r²SCAN run on double perovskite NaSm2IrO6 finished: rms displacement at 298 K (Na, a) = 0.090 Å, rms displacement at 298 K (Na, b) = 0.083 Å, rms displacement at 298 K (Na, c) = 0.082 Å, rms displacement at 298 K (Sm, a) = 0.082 Å, rms displacement at 298 K (Sm, b) = 0.068 Å, rms displacement at 298 K (Sm, c) = 0.080 Å
r2SCAN with spin–orbit coupling run on FeRuTe4 (P2/m), CB electrons (remark: The undoped crystal's own electrons and holes change the coefficient by 10 μV/K or more up to 10¹⁹ per cm³ at 600 K and up to 10²⁰ at 900 K, and the second set's often at heavier doping and lower temperature too. Those values, of which some even have their sign reversed, hang on the gap, and on giving electrons and holes the same relaxation time. r2SCAN usually makes a gap too narrow) finished: highest power factor over relaxation time (with a coefficient of at least 100 microvolt per K, 300 K) = 16 ×10¹⁰ W/(m K² s)
r²SCAN run on BaCuTe2O7 (Ama2) finished: thermal pressure at 300 K (a) = 2.7 MPa/K, thermal pressure at 300 K (b) = 2.0 MPa/K, thermal pressure at 300 K (c) = 3.1 MPa/K
r²SCAN run on AgSnVO5 (C2/c) (remark: has imaginary modes) finished: electronic permittivity = 4.41, refractive index = 2.10, birefringence = 0.126, reflectance below the gap = 0.126, electronic polarisability = 13.7 Å³ per formula unit, highest polar longitudinal frequency = 915 cm-1